{"compound": "(2×1) oxygen-covered W(110) surface (½ ML in threefold sites)", "system": "reaction MoCl5 → MoCl4* + Cl* at a full inhibitor layer of butanethiol (bound by BuSH → C4H9S* + ½ H2; 5.3 per nm²), less one molecule per cell,, 1.70 nm² cell", "method": "r2SCAN+rVV10", "remark": "not checked against measurements; an unconfirmed saddle; the reference layer relaxed to a lower form", "transition-state level, with the zero of energy at the separated reactants [eV]": -1.13, "change in transition-state energy due to the inhibitor (inhibited − uninhibited, most favorable site on each) [eV]": 1.24}
{"compound": "clean (111) surface of copper", "system": "reaction [C8H17O3P]H* + RuO4 → [C8H17O3P]RuO3(OH)* at a full inhibitor layer of octylphosphonic acid (bound by OctPO3H2 → PC8H18O3* + ½ H2; 5.4 per nm²), less one molecule per cell,, 1.48 nm² cell", "method": "optB88-vdW//r2SCAN+rVV10", "remark": "not checked against measurements; the reference layer relaxed to a lower form; the top may be a constrained point on the way into the layer", "transition-state level, with the zero of energy at the separated reactants [eV]": -0.15}
{"compound": "O-bound bis(tert-butylimido)(dimethylamido)molybdenum fragment from the reaction of Mo(NtBu)2(NMe2)2 with surface O-H (byproduct HNMe2) on amorphous HfO2 having 6.7 OH per nm²", "system": "reaction Mo(NtBu)2(NMe2)* + H2 → MoH(NtBu)2* + HNMe2, 2.39 nm² cell", "method": "optB88-vdW//r2SCAN+rVV10", "remark": "not checked against measurements; one patch of a glass that a learned potential made", "transition-state level, with the zero of energy at the separated reactants [eV]": 1.32, "energy change of reaction from isolated reactants to adsorbed products [eV]": 0.01, "reaction energy from the separated reactants to the separated products [eV]": 0.98, "desorption energy of the gaseous by-product [eV]": 0.96}
{"compound": "bare TiN(100) surface", "system": "reaction GaMe3 → GaMe2* + Me* (GaMe3 = trimethylgallium) at a full inhibitor layer of aniline (bound by aniline → C6H6N* + ½ H2; 4.5 per nm²), less one molecule per cell,, 1.78 nm² cell", "method": "r2SCAN+rVV10", "remark": "not checked against measurements; from a constrained structure, not a true saddle", "transition-state level, with the zero of energy at the separated reactants [eV]": -0.44, "activation barrier from the adsorbed state [eV]": 0.38, "change in transition-state energy due to the inhibitor (inhibited − uninhibited, most favorable site on each) [eV]": -0.24}
{"compound": "clean (0001) surface of ruthenium", "system": "reaction [C6H15O3Si]* + HfCp2Me2 → Me* + [C6H15O3Si]Hf(C5H5)2Me* (HfCp2Me2 = bis(cyclopentadienyl)dimethylhafnium) at a full inhibitor layer of trimethoxy(propyl)silane (bound by Si(nPr)(OMe)3 → SiC6H15O3* + ½ H2; 1.9 per nm²), less one molecule per cell,, 1.57 nm² cell", "method": "rev-vdW-DF2//r2SCAN+rVV10", "remark": "not checked against measurements; from a constrained structure, not a true saddle", "transition-state level, with the zero of energy at the separated reactants [eV]": 0.28, "activation barrier from the adsorbed state [eV]": 1.61}
{"compound": "SiO2 (amorphous, dried, strained exposed Si, 1.4 free OH/nm²)", "system": "reaction O-H* + Ru(tmm)(CO)3 → O-Ru(CO)3(tmm·H)* (Ru(tmm)(CO)3 = tricarbonyl(trimethylenemethane)ruthenium) at a full inhibitor layer of (dimethylamino)trimethylsilane (bound by SiMe3(NMe2) → SiC3H9* + C2H6N*; 0.7 per nm²), 1.45 nm² cell", "method": "rev-vdW-DF2//r2SCAN+rVV10", "remark": "not checked against measurements; one patch of a glass that a learned potential made; the slab has a lower form", "transition-state level, with the zero of energy at the separated reactants [eV]": 0.50, "activation barrier from the adsorbed state [eV]": 1.09, "change in transition-state energy due to the inhibitor (inhibited − uninhibited, most favorable site on each) [eV]": 0.23, "energy change of reaction from isolated reactants to adsorbed products [eV]": -0.66}